Computed values

formula; symmetry; system; lab value; method; result
TaMnFe4; P-6m2; -; -; SevenNet-l3i5 (machine-learned potential); frequency of the lowest Γ-point optical mode (negative values denote imaginary frequencies) 54.99 1/cm
F6 K2 Si1; Fm-3m, #225; -; refractive index 1.347 (hieratite, cubic, at 589 nm); DFT-LDA; "frequency of the lowest Γ-point optical mode (negative values denote imaginary frequencies) 80.33 1/cm; one-third of the trace of the high-frequency dielectric tensor 2.022; long-wavelength index of refraction (isotropic average) 1.422; extraordinary minus ordinary refractive index 0.000"
ordered In0.4Al0.6Bi; R3m, #160; -; -; PET-OMat-S (machine-learned potential); frequency of the lowest Γ-point optical mode (negative values denote imaginary frequencies) 17.70 1/cm
ordered Mg0.5Cd0.25Zn0.25O; P3m1, #156; -; -; DFT-LDA; frequency of the lowest Γ-point optical mode (negative values denote imaginary frequencies) 54.12 1/cm
Ge1 Hf1 O8 Si2; C2/m, #12; -; -; GGA-PBEsol; "frequency of the lowest Γ-point optical mode (negative values denote imaginary frequencies) 80.74 1/cm; one-third of the trace of the high-frequency dielectric tensor 4.171; long-wavelength index of refraction (isotropic average) 2.042"
Au5 Hg1; P3m1, #156; -; -; PET-OMAD-S (machine-learned potential); frequency of the lowest Γ-point optical mode (negative values denote imaginary frequencies) 10.61 1/cm
cubic ZrO2; Fm-3m; at 16 GPa; -; DFT-LDA; frequency of the lowest Γ-point optical mode (negative values denote imaginary frequencies) 325.6 1/cm
SrAl2Te4; I422; -; -; rev-vdW-DF2; frequency of the lowest Γ-point optical mode (negative values denote imaginary frequencies) 32.96 1/cm